First-principles data

[r²SCAN] (211) body-centered cubic Na surface, top layer Na, then Na: mean tensile surface stress (τ_11 + τ_22)/2 = 0.1 N/m
[r²SCAN+rVV10] ZrVS₄ [C2/m, monoclinic]: volume per atom = 20.3 A^3/atom